{"compound": "S diffusion along the coincidence interface of Ir(111) with N-terminated WC-type TaN(0001)", "system": "lattices matched 16:13 by surface cells, in-plane rotation 13.9°, TaN lattice strained to fit by 2.7% and 2.7%", "method": "RPBE", "remark": "the same calculation in r2SCAN missed its lab check; an idealized interface", "Em of the S–vacancy complex on Ir sites, ∥ [-101] [eV]": 2.76, "Em of the S–vacancy complex on Ir sites, ∥ [1-21] [eV]": 2.76, "migration energy of the S interstitial or interstitialcy along [-101] [eV]": 1.43, "migration energy of the S interstitial or interstitialcy along [1-21] [eV]": 1.43}